Computed values

compound, space group, functional, remark, result
rhombohedral ThUC₂, No. 166, r²SCAN, the magnetic order is undecided, magnetic moment 0.00 μ_B/atom
hexagonal Ag₃Al, No. 194, r²SCAN, -, formation enthalpy -0.03 eV/atom
orthorhombic Dy₃NiSn₃, No. 44, "r²SCAN, with independent particles", -, optical constant k of the film at 193 nm 2.26; film refractive index at 193 nm 1.29
trigonal Mg₃SeS₂, No. 164, r²SCAN+rVV10, -, atomic volume 18.3 Å^3/atom